Computed values

| compound | symmetry | system | functional | result |
|---|---|---|---|---|
| V<sub>4</sub>CrRh | P4<sub>2</sub>/mmc | - | r2SCAN | volumetric mass density 7.53 g/cm^3; E<sub>compound</sub> − E<sub>competing</sub> phases 65 meV/atom; crystal binding energy relative to isolated atoms 4.79 eV per atom; N(E<sub>F</sub>) 0.80 per eV per atom |
| YNi<sub>2</sub> | P6<sub>3</sub>/mmc | - | r2SCAN | bulk modulus B 126 GPa |
| Mn<sub>3</sub>Al<sub>2</sub>Si | C2/m | double counting: fixed, bands: r2scan, kelvin: 600 | r2SCAN+DMFT at 600 K with a fixed double counting | minimum of the magnetic-ion character at the VBM and at the CBM (DMFT, 0 if gapless or if the gap is set by a wide band) 0.00 % |
| Cs<sub>2</sub>Ag<sub>2</sub>CdAs<sub>2</sub> | C2/m | - | HSE06 | calculated minimum direct band gap 2.24 eV |